TiWO5 (Amm2), +3% biaxial strain in the (010) plane; DFT (LDA) (remark: doubtful: the cell's symmetry or starting geometry may have kept it from a lower structure); density of states N(E) averaged over approximately EF ± 0.2 eV: 0.098 states/eV per atom